DFT results

With rev-vdW-DF2, we obtain for the reaction MoO2(C2H5)I* → MoO2I* + C2H5* on Mo(110) a length of the breaking Mo-C bond in the transition state of 3.23 Å, a modulus of the imaginary harmonic frequency of the transition structure on a rigid slab of 24 cm-1, a q_ads(TS), net Bader charge of -2.31 e and a ZPE(TS) − ZPE(reactant state) of -0.03 eV.